Q: What does r²SCAN give for Ba<sub>2</sub>Ca(VO)<sub>2</sub>(PO<sub>4</sub>)<sub>4</sub> in Pc?
A: The d<sub>NN</sub>(P–O) is 1.48 Å, the d<sub>NN</sub>(V–O) is 1.57 Å, the d<sub>NN</sub>(Ca–O) is 2.36 Å and the d<sub>NN</sub>(Ba–O) is 2.59 Å.

Task: estimate the r²SCAN result for La<sub>2</sub>YS<sub>3</sub> in P-3m1.
Answer: d<sub>NN</sub>(Y–S) 2.79 Å and d<sub>NN</sub>(La–S) 2.91 Å

Task: estimate the r²SCAN+U result for CeCoPa<sub>2</sub>O<sub>8</sub> in P2/m.
Answer: d<sub>NN</sub>(Co–O) 2.05 Å, d<sub>NN</sub>(Pa–O) 2.18 Å and d<sub>NN</sub>(Ce–O) 2.31 Å

Task: estimate the r²SCAN result for Ni4Pt2Ge in P1.
Answer: d<sub>NN</sub>(Ni–Ge) 2.40 Å, closest Ni–Ni contact distance 2.46 Å, d<sub>NN</sub>(Ni–Pt) 2.50 Å and d<sub>NN</sub>(Pt–Ge) 2.52 Å

Q: What does r²SCAN give for LaIrPdSi<sub>2</sub> in I-4m2?
A: The d<sub>NN</sub>(Ir–Si) is 2.45 Å, the d<sub>NN</sub>(Pd–Si) is 2.45 Å and the d<sub>NN</sub>(La–Si) is 3.23 Å.

Q: What does r²SCAN+rVV10 give for C<sub>5</sub>H<sub>4</sub>O<sub>2</sub>S<sub>3</sub> in P2<sub>1</sub>/c?
A: The d<sub>NN</sub>(C–H) is 1.09 Å, the d<sub>NN</sub>(C–O) is 1.35 Å and the d<sub>NN</sub>(C–S) is 1.66 Å.

Task: estimate the r²SCAN result for Sr2Ag3Sn4Ge in P-4m2.
Answer: d<sub>NN</sub>(Ag–Sn) 2.69 Å, d<sub>NN</sub>(Sn–Ge) 2.81 Å and d<sub>NN</sub>(Sr–Ag) 3.57 Å

Task: estimate the r²SCAN result for Tl<sub>2</sub>AgZnF<sub>6</sub> in I4/mmm.
Answer: d<sub>NN</sub>(Zn–F) 1.96 Å, d<sub>NN</sub>(Ag–F) 2.11 Å and d<sub>NN</sub>(Tl–F) 2.96 Å

Q: What does r²SCAN give for LaFeTh<sub>2</sub>N<sub>5</sub> in I4/mcm?
A: The d<sub>NN</sub>(Fe–N) is 1.84 Å, the d<sub>NN</sub>(Th–N) is 2.37 Å and the d<sub>NN</sub>(La–N) is 2.82 Å.

Task: estimate the r²SCAN result for Ba<sub>2</sub>Pd<sub>2</sub>Ag in Immm.
Answer: d<sub>NN</sub>(Pd–Ag) 2.84 Å and d<sub>NN</sub>(Ba–Pd) 3.23 Å

Q: What does r²SCAN give for Ta<sub>2</sub>Mn<sub>3</sub>Os in R-3m?
A: The d<sub>NN</sub>(Mn–Os) is 2.47 Å and the d<sub>NN</sub>(Ta–Mn) is 2.91 Å.

Task: estimate the r²SCAN result for Ti<sub>4</sub>Fe<sub>3</sub>Pd in P4/mmm.
Answer: d<sub>NN</sub>(Ti–Fe) 2.59 Å and d<sub>NN</sub>(Ti–Pd) 2.67 Å